First-principles data

r²SCAN predicts that LiCa₃Ni₄H₁₂ (lithium calcium nickel hydride) (space group Im3̄m) has a D_calc of 3.79 g/cm3, a decomposition energy (negative if stable) of -4 meV/atom and a DOS at EF of 0.16 per eV per atom.

r²SCAN predicts that Ti₂Mo₂N₃ (titanium molybdenum nitride) (space group I4/mmm) has a D_calc of 7.32 g/cm3, a decomposition energy (negative if stable) of 76 meV/atom, a crystal binding energy relative to isolated atoms of 6.19 eV/atom and a DOS at EF of 0.37 per eV per atom.